a-In-Zn-O (cation ratio In:Zn = 1:5), Zn atom (with a share of the trapped electrons; neighbours O at 1.89, 1.92 and 2.05 Å; nearest metal Zn at 2.77 Å; 2.34 Å from the defect) at interstitial H (charge -1; as a hydroxyl; nearest metals Zn at 2.3 Å, Zn at 2.3 Å, In at 2.5 Å, Zn at 2.6 Å and Zn at 2.6 Å); r2SCAN meta-GGA (remark: not checked against measurements; a learned potential made the glass; it may ionize in a larger cell; metals trap two of the electrons, and in HSE06 such forms are almost never as stable as charge +1; includes a lasting rearrangement of the glass; without the cell's charged background, about 0.2 eV higher per unit of positive charge; with the core hole its sign may differ); ΔEB(Zn 1s, initial state) with respect to the pristine-film Zn average 0.61 eV; Zn 1s binding energy shift without final-state effects, relative to the same atom in the absence of the defect 0.88 eV
decomposition of surface-bound SiH2Br2 to surface-bound SiHBr2 and hydrogen adatom on Mo(110); optB88-vdW//rev-vdW-DF2 (remark: the same calculation in rev-vdW-DF2 missed its lab check; it probably has a faster way to split; the saddle is mainly another motion than the bond's breaking; further bonds break past the saddle); ETS − EIS, with the adsorbed reactant as initial state 0.09 eV; saddle-point energy with respect to the gaseous reactant -2.49 eV
Ru2Al3 (I4/mmm), interstitial F, under 1 bar of F2, if no compound forms; r²SCAN+rVV10 on rescaled r²SCAN geometries (remark: not checked against measurements); log₁₀ ceq (dissolved F atoms per host atom, T = 800 °C) -2.0
O vacancy with two H inside, in amorphous InGaZnO (cation ratio In:Ga:Zn = 1:1:4), mean over sites, Fermi level at the conduction band minimum, against ½O2 and ½H2; r2SCAN meta-GGA (remark: a learned potential made the glass; not checked against measurements); formation energy in charge state +2 2.52 eV; formation energy in charge state 0 3.74 eV
In-Ga-Zn oxide (amorphous, 3:1:2 metal atomic ratio), Zn atom (bonded to 5 O at 1.96 to 2.32 Å), defect-free, quenched sample 7; HSE06 on r²SCAN geometries (remark: such values missed their lab check; a learned potential made the glass); C_Q(⁶⁷Zn) -17.1 MHz
Pca2₁ HfO2 with 3.12% Mg on cation sites, compensated by vacancies on 1.56% of O sites, (111) film at +1% biaxial strain, one quasi-random Hf31MgO63 cell, single domain, axis 1 the long one and 3 along the polarization as counted from fluorite; DFT-LDA (remark: not checked against measurements); piezoelectric strain coefficient d33,f of a clamped thin film, normal to the film plane -0.50 pm/V
acac adsorbed on Ru(0001), acac: acetylacetonate; rev-vdW-DF2; Bader net charge Q_ads -1.05 e; work function shift on adsorption at 1 adsorbate per 1.02 nm² -0.77 eV; maximum harmonic vibrational wavenumber of the adsorbate 3060 1/cm
low-density amorphous InGaZnO4 (5.53 g/cm³), O atom (of a hydroxyl; neighbours Zn at 1.94 Å (which has 4 O), Zn at 2.12 Å (4 O), In at 2.32 Å (5 O); H at 0.995 Å; 0.99 Å from the defect) at interstitial H (charge -1; as a hydroxyl; nearest metals Zn at 2.3 Å, Zn at 2.4 Å, Ga at 3.0 Å, In at 3.0 Å and Zn at 3.0 Å); LAK ΔSCF on r²SCAN geometries (remark: a learned potential made the glass; metals trap two of the electrons, and in HSE06 such forms are almost never as stable as charge +1; includes a lasting rearrangement of the glass; without the cell's charged background, about 0.2 eV higher per unit of positive charge); O 1s BE shift vs. mean O BE of the defect-free film 0.65 eV
β-ZrF4(100), ligand transfer F* + Al(CH3)3 → CH3* + AlF(CH3)2, which hands CH3 to a top Zr atom (originally bonded to 6 F), 1.54 nm² cell; r²SCAN+rVV10 (remark: not checked against measurements); adsorption energy of the reactant in the initial state, negative when bound -1.41 eV; overall reaction energy, separated reactants to separated products 0.24 eV; E(adsorbed products) − E(separated reactants) -1.71 eV; product desorption energy 1.96 eV
hydroxylated m-HfO2(-111) with 2.3 terminal and 2.3 bridging OH groups per nm², band of the skeletal bend at N bonded to two C, Hf and Si (mixed with the skeletal bend at Si bonded to two C, N and O; one mode per cell) at the reacting site after the step O-H* + SiMe2(NMe2)2 → O-SiMe2(NMe2)* + HNMe2, 1.3 nm² cell; rev-vdW-DF2 (remark: such values missed their lab check in r2SCAN+rVV10; the product may have lower forms); harmonic frequency 450 1/cm
silicon, defect pair of substitutional C and H at an interstitial site, in its lowest form at each charge; HSE06 hybrid DFT; lowest principal value of the force dipole tensor at defect charge q = 0 (positive when it dilates the crystal) -11.6 eV; intermediate eigenvalue of the elastic dipole tensor in charge state 0 (positive for lattice expansion) -11.6 eV; P1 in the 0 charge state (elastic dipole principal values ordered P1 ≥ P2 ≥ P3, positive for dilatation of the crystal) 4.3 eV
the reaction CH2CHC* + O* → CH2CC* + OH* on Ir(211); RPBE//rev-vdW-DF2; activation energy Ea (reference: reactants adsorbed separately) 1.79 eV
a-In-Ga-O (cation ratio In:Ga = 1:1), Ga atom (bonded to 4 O; 3.73 Å from the defect) at interstitial H (charge -1; as H on metal; nearest metals Ga at 1.6 Å, In at 1.8 Å, Ga at 3.3 Å, In at 3.3 Å and In at 3.5 Å); r2SCAN meta-GGA (remark: not checked against measurements; a learned potential made the glass; usually not the lowest form at this charge; includes a lasting rearrangement of the glass; without the cell's charged background, about 0.2 eV higher per unit of positive charge; with the core hole its sign may differ); ΔEB(Ga 1s, initial state) with respect to the pristine-film Ga average -0.44 eV; Ga 1s binding energy shift without final-state effects, relative to the same atom in the absence of the defect -0.11 eV
In-Ga-Zn oxide (amorphous, 3:2:1 metal atomic ratio), Ga atom (bonded to 4 O at 1.81 to 1.94 Å), defect-free, quenched sample 1; r²SCAN with semicore states (remark: such values missed their lab check; a learned potential made the glass); ⁷¹Ga quadrupole coupling constant (C_Q) -23.7 MHz
(101) surface of α-cristobalite SiO2 with a single-silanol density of 4.9 nm⁻², O atom (in C12H29HfO4; bonded to H, C and Hf; donating an H bond to O) of reacted Hf(OiPr)4 (turned into C12H29HfO4 (with H from the slab, on O)), coverage 0.61 per nm²; PBEsol ΔSCF on r²SCAN+rVV10 geometries (remark: its lab check passed, but had no case like this; other products may be lower); O 1s core-electron binding energy (CEBE) from the adsorbate-free substrate's vacuum level on a scale anchored to one measured line 538.40 eV; O 1s chemical shift referenced to the substrate's own O 1s line 0.45 eV
substitutional La on the Hf site with a paired O vacancy at the 180° domain boundary on the (110) plane in polar Pca2₁ HfO2, with the tetragonal pattern reversed and the polar layers in register, charge +1, defect at (0, 0, 0) and (0.25, -0.25, 0.25) of the non-polar parent's cell, 3-fold O site, one defect per 73 Å² of wall, wall moving with oxygen crossing the cation plane; r²SCAN+rVV10 (remark: not checked against measurements; the wall slides freely from some places; depends on the cell's width; uncorrected for its images' field, which can attract the wall); overall energy barrier for the domain wall to pass the defect, easier direction 1.385 eV; overall energy barrier for the domain wall to pass the defect, harder direction 1.386 eV
Pca2₁ HfO2 with Ce on 12.5% of cation sites, the dopants filling neighbouring cation planes one after another along b, stress-free, Hf28Ce4O64 cell, uniform polarization reversal with oxygen crossing the cation planes, through Pbcm; r²SCAN+rVV10; average displacement of the anions with respect to the cations 0.745 angstrom; anion effective charge Z_eff averaged over its displacement -2.05 e
gas-phase protolysis MoH2Cp2 + HCOOH → MoH2(HCOO)Cp + CpH; ωB97M-V//ωB97X-D3(BJ); quantum tunnelling correction factor at 100 °C from the Eckart model for the singlet pathway's highest transition state 1; quantum tunnelling correction factor at 200 °C from the Eckart model for the singlet pathway's highest transition state 1; quantum tunnelling correction factor at 300 °C from the Eckart model for the singlet pathway's highest transition state 1; quantum tunnelling correction factor at 400 °C from the Eckart model for the singlet pathway's highest transition state 1
reaction Rh(acac)(cod)* → Rh(acac)* + cod* on Rh(111) precovered with 10.2 Si per nm², 1.57 nm² cell, acac: acetylacetonate, cod: 1,5-cyclooctadiene; optB88-vdW//rev-vdW-DF2 (remark: the same calculation in rev-vdW-DF2 missed its lab check on clean surfaces' barriers; the barrier may be far too high, as the path may not begin at the reactant's lowest pose; the surface itself rearranges; the clean surface's value is doubtful; only an estimate, as no saddle converged; it binds differently on the clean surface); ΔETS relative to the clean surface (gas-phase reference for both) -1.09 eV
GaK (Pnma, #62), r2SCAN structure, axes b < c < a; r2SCAN meta-GGA; ρλ along the a axis at constant λ 462 ×10⁻¹⁶ Ω m²; (ρ₀λ)_b, constant mean free path 19.0 ×10⁻¹⁶ Ω m²; ρλ along the c axis at constant λ 396 ×10⁻¹⁶ Ω m²; ρλ product (constant mean free path, from the direction-averaged conductivity) 52.4 ×10⁻¹⁶ Ω m²
gaseous ZnMe2(NMe3)⁺, doublet, cation of: dimethyl(trimethylamine)zinc; ωB97X-D3(BJ); Hirshfeld charge on Zn 0.54 e; minimum Hirshfeld partial charge on any one CH3 ligand -0.09 e; most positive Hirshfeld ligand charge q(CH3) 0.13 e; Hirshfeld charge on the trimethylamine ligand 0.42 e; Hirshfeld spin population on the Zn atom 0.13; minimum Hirshfeld spin population on a single methyl ligand 0.17
Nb substituting for one Si atom at a depth of 4.9 Å in Ni/Si-terminated NiSi(111), axes b < a < c; rev-vdW-DF2; Nb height above the topmost atoms of the clean surface -4.59 angstrom; Nb off-centering distance 0.43 angstrom; distance from the niobium atom to its nearest nickel neighbor 2.45 angstrom; distance from the niobium atom to its nearest silicon neighbor 2.75 angstrom; Nb Bader charge 1.16 e; Δr_max (host atoms) 0.54 angstrom
4H-polytype SiC(0001) covered by H, reaction NH3(g) + H* → NH2* + H2(g) (exchange with a surface group; the two bonds swap partners) at a surface Si atom, 0.98 nm² cell; RPBE//r²SCAN+rVV10 (remark: not checked against measurements); activation barrier from the adsorbed state 1.86 eV; energy of the transition state above the separated reactants 1.90 eV; reverse activation energy from the adsorbed products 2.02 eV; Ea,overall incl. desorption (largest energy increase from any state to a later one) 1.90 eV
(10-10) face of AlN whose topmost Al atoms each carry one NH2 and whose topmost N atoms each carry one H, band of the scissor of NH2 bonded to Al and Hf (one mode per cell) at the reacting site after the step N-H* + Hf(NMe2)4 → N-Hf(NMe2)3* + HNMe2, 0.9 nm² cell; r²SCAN+rVV10 (remark: noisy force constants; the product may have lower forms); harmonic frequency 1576 1/cm; harmonic frequency with H replaced by D 1155 1/cm